Simulation summary

We ran DFT-r2SCAN on tetragonal CuPS3 in No. 136 and found that its mass per unit volume is 3.00 g cm⁻³, its E_hull (compound itself excluded from the hull) is -7 meV/atom and its cohesive energy (E_coh) is 3.54 eV atom⁻¹. When hexagonal LiRh in No. 187 is calculated with DFT-r2SCAN (remark: the magnetic order is undecided), the net magnetization is 0.0 μB/atom. When rhombohedral NaBe2(BO3)F2 in No. 155 is calculated with DFT-r2SCAN, the enthalpy of formation is -3.0 eV atom⁻¹. When CsLuO2 in R3 is calculated with DFT-r2SCAN, the static dielectric constant κ is 7. When tetragonal KBa4BiP2 in No. 140 is calculated with r2SCAN+rVV10, the enthalpy of formation is -1.1 eV atom⁻¹. When Ag2HgGeF8 in P2 is calculated with r2SCAN+D4, the atomic volume is 15 Å³ per atom. When hexagonal CsMgI3 in No. 194 is calculated with r2SCAN+rVV10, the conduction-band density of states effective mass is 0.83 m_0, the smallest principal value of the conduction-band effective mass tensor is 0.50 m_0, the heaviest principal electron mass is 0.56 m_0, the splitting between the lowest and next conduction bands at the conduction band minimum is 0.72 eV, the hole DOS mass is 0.99 m_0 and the smallest principal effective mass of holes is 0.89 m_0. We ran DD-r2SCANH with spin-orbit coupling on KSrF3 in R3c and found that its Eg^dir − Eg (DD-r2SCANH) is 0.03 eV. When tetragonal YRu2Si2 in No. 139 is calculated with DFT-r2SCAN, the lowest principal value of ρe-ph at 300 K from the r2SCAN functional is 11.28 μΩ-cm, the ρ_max/ρ_min over crystal directions in r2SCAN is 1.67, the phonon-limited electrical resistivity at 77 K from the Ziman formula is 2.06 μΩ-cm, the r2SCAN phonon-limited TCR at 300 K is 0.383 % per K, the τ_Drude (300 K, r2SCAN) is 14.5 fs and the intraband plasma energy at the r2SCAN level is 4.68 eV. When orthorhombic Zr4Nb5WAl2 in No. 38 is calculated with a calculation of the electrons' pair interaction (RPA screening on LDA's bands, with Morel-Anderson retardation), the renormalised Coulomb pseudopotential (phonon energy 25 meV) is 0.19. We ran r2SCAN, averaged at 300 K on rhombohedral LaCd2SbO6 in No. 146 and found that its ⟨mh*⟩ is 3.11 m_0. We ran DFT-HSE06 on γ-InSe in No. 160 and found that its theoretical Eg is 1.0 eV. As measured, it has a band gap of 1.32 eV (rhombohedral, indirect).